Simulation summary

2H-AlN, molybdenum-for-aluminum substitution, charge 0, spin 1/2, about Cs symmetry, nucleus: Mo with 5 N at 1.98 to 2.63 Å, part of the defect and with the most spin; r2SCAN on HSE06 geometries (remark: transition-metal guests' couplings missed their lab check; the ground state is unsure; the orbital term is left out, and may be large); isotropic ⁹⁵Mo hyperfine coupling a: 69.6 MHz; axial ⁹⁵Mo hyperfine coupling b (A∥ = a + 2b): 22.9 MHz